{"formula": "orthorhombic MnNiGe(010) slab", "case": "thickness t = 7.3 Å", "xc": "N12", "net spin moment [μ_B/atom]": 1.2}
{"formula": "tetragonal Al3 Mn1(100) slab", "sg": "#136", "case": "thickness t = 15.5 Å", "xc": "GGA-PBEsol", "workfunction [eV]": 4.1}
{"formula": "tetragonal Hf5 Te4(110) slab", "sg": "#87", "case": "thickness t = 7.5 Å", "xc": "GGA-PBEsol", "specific surface energy [J m⁻²]": 0.6}
{"formula": "tetragonal B2 C1 Rh2 Y1(100) slab", "sg": "#139", "case": "thickness t = 5.6 Å", "xc": "GGA-PBEsol", "theoretical VBM–CBM gap [eV]": 0.0}
{"formula": "KPbF2Br", "sg": "Cmcm", "xc": "HSE", "theoretical direct band gap [eV]": 5.262}
{"formula": "SrMgZn2F8", "sg": "Cmmm", "xc": "PET-MAD-S 1.6 (machine-learned potential)", "E_f [eV atom⁻¹]": -3.3}
{"formula": "orthorhombic Bi1 In1 S3(001) slab", "sg": "#62", "case": "thickness t = 6.5 Å", "xc": "SG4", "EA [eV]": 3.8}
{"formula": "PtCoO₂ delafossite", "case": "Mn at the Pt position, on 1 of 7 sublattice sites", "xc": "MS1", "remark": "doubtful: it includes the strain energy of another functional's geometry", "substitution energy E_sub [eV]": -1.7}
{"formula": "tetragonal O1 Te1 Zr1", "sg": "#129", "xc": "HSE06+D3", "me* [mₑ]": 1.01}
{"formula": "SrPtIn", "sg": "P31m", "case": "Cd substituting for In, 1 in 9", "xc": "r²SCAN+SOC", "remark": "doubtful: it includes the strain energy of another functional's geometry", "substitution energy E_sub [eV]": 0.4}
{"formula": "tetragonal Cr4 Mo1", "sg": "#87", "case": "neutral vacant Mo site, 25-atom supercell", "xc": "r²SCAN", "remark": "doubtful: the average over energy may be far from the value at the Fermi level itself, and can even change the other way", "density of states N(E) averaged over approximately EF ± 0.4 eV [states/eV per atom]": 0.746}
{"formula": "tetragonal Ge2 La1 Mg1 Pt1", "sg": "#119", "case": "neutral vacant Ge site, 25-atom supercell", "xc": "HSE", "density of states N(E) averaged over approximately EF ± 0.4 eV [states/eV per atom]": 0.313}